First-principles data

HSE06 predicts that orthorhombic ScMo2AlIn3 (Fmm2) has a bulk modulus of 128 GPa.
PBEsol gives rhombohedral CaCu3Si3GeO12 (R-3) a bulk modulus of 250 GPa.